Computed values

crystal  symmetry  method  remark  result
KAs4O6I  P6/mmm  GGA-PBE  -  ΔH_f -1.28 eV per atom
FeVO₃ (iron vanadium oxide)  R3̄  r2SCANh  -  electronic band gap (r2SCANh hybrid meta-GGA) 1.02 eV; r²SCANh direct–fundamental gap difference 0.23 eV
LuCoO₃ (lutetium cobaltite)  Pnma  r2SCAN+U+rVV10  the magnetic order is undecided  maximum on-site magnetic moment 1.89 μB; spontaneous magnetization 0.00 T; magnetic energy difference ΔE = E_other − E_FM (lowest-energy other order) -2 meV per magnetic atom
intermetallic CaZnGa  P6₃/mmc  r2SCAN meta-GGA  -  volume per atom 21.2 A^3/atom
Mn₂Rh₄Se₃S₅  Pm  r2SCAN meta-GGA  -  theoretical minimum direct energy gap 0.62 eV
CaTmNiGe₃ (calcium thulium nickel germanide)  Pmmn  r2SCAN meta-GGA  4f moments left out  magnetization M 0.00 μB/atom
BaCuNpS₃ (barium copper neptunium sulfide)  Cmcm  r2SCAN meta-GGA  -  magnetization M 0.67 μB/atom
Cs₂Ag₂ZrTe₄ (cesium silver zirconium telluride)  C222  HSE06 with spin-orbit coupling  -  theoretical energy gap 1.95 eV
Sr2AgFeO6  I4/m  r2SCAN+U  -  maximum on-site magnetic moment 3.47 μB; magnetic energy difference ΔE = E_other − E_FM (lowest-energy other order) -212 meV per magnetic atom
Pt2MnGa  I4/mmm  r2SCAN meta-GGA  -  shear modulus of elasticity 56 GPa; Young's modulus 154 GPa
Rb2PdSb2  Cmcm  r2SCAN meta-GGA  -  ΔH_f -0.59 eV per atom
Cs2PdBr4  P4/mmm  r2SCAN+rVV10  -  first-step mass loss due to Br release 23.1 %